{"compound": "Al2Au", "space_group": "#225", "system": "one S atom captured by the Au monovacancy, S coordinated by 8 Al, vacancy formation energy included, S from H2S releasing H2, removed Au referenced to elemental Au", "method": "r2SCAN+rVV10 on rescaled r2SCAN geometries", "remark": "not checked against measurements", "energy of solution ΔE_sol (ZPE not included) [eV]": 1.36, "energy of dissolution (r2SCAN ZPVE included) [eV]": 1.24}
{"compound": "Ge(111) covered by 1 ML Br (one per top Ge atom)", "system": "etch step (*Ge)3GeBr + H2O(g) → (*Ge)3Ge(OH) + HBr(g) (H2O replacing Br), periodic surface cell, 1.25 nm² in area", "method": "transition-state theory on ωB97M-V//r2SCAN+rVV10 with a CCSD(T) cluster correction", "remark": "r2SCAN+rVV10 missed its lab check on barriers", "log10(rate/s⁻¹) per free site, from the gas at 1 Torr and 25 °C": -20.9, "log10(rate/s⁻¹) per free site, from the gas at 1 Torr and 250 °C": -11.5, "log10(rate/s⁻¹) per free site, from the gas at 1 Torr and 600 °C": -6.4, "log10 of the kinetic constant in s⁻¹ for the adsorbed molecule passing over the barrier at 25 °C": -13.9}
{"compound": "dissociation step *CH3C(C)(O)O → *CH3C(O)O + *C on the (100) facet of Ir", "method": "RPBE//rev-vdW-DF2", "remark": "not checked against measurements", "reaction energy with each species adsorbed separately [eV]": -1.64}
{"compound": "loss of the CF3C(O)CC(CF3)O ligand from Rh(CF3C(O)CC(CF3)O)* to the Rh(100) surface, leaving Rh*", "method": "optB88-vdW//rev-vdW-DF2", "remark": "the same calculation in rev-vdW-DF2 missed its lab check; a bond is so stretched that an adsorbate may be little more than its pieces; a ligand is bound by another atom than usual", "intrinsic activation energy of the surface step, from the adsorbed reactant [eV]": 0.68}